Computed values

[r2SCAN] AlGaSbAs(11-20) [R3m], 8.3 Å film: mean distance to the nearest neighbour = 2.491 Å, distance between the film's outermost nuclei = 7.175 Å, shortest distance between two atoms = 2.430 Å
[PBE] hexagonal TaSi2(0001), 11.0 Å film: mean distance to the nearest neighbour = 2.595 Å, distance between the film's outermost nuclei = 8.996 Å, shortest distance between two atoms = 2.539 Å